Calculated properties

At the DFT-r2SCAN level, MnRh4Zn3 [Pmmm, no. 47] shows a unscreened plasma energy of free electrons of 4.93 eV, a least unscreened plasma energy over polarisations of 4.06 eV, a lowest plasmon of 18.76 eV, a plasmonic quality −ε1/ε2 at 633 nm of 0.10, a sunlight absorbed by an opaque piece of 37 % and a daylight through a 10 nm film of 26 %.
According to DFT-r2SCAN, Mg2HfIn [P4/mmm, no. 123] has a bulk modulus of 73 GPa.
According to r2SCAN+rVV10, K2OsO2Br4 [I4/mmm, no. 139] has a mean Bader charge (K) of 0.86 e, a mean Bader charge (Os) of 1.90 e, a mean Bader charge (O) of -0.81 e and a mean Bader charge (Br) of -0.50 e.
At the r2SCAN+U+rVV10 level, CsMnSeBr6 [P1, no. 1] shows a band centre from the valence band top (filled shells, Br 4p) of -1.96 eV.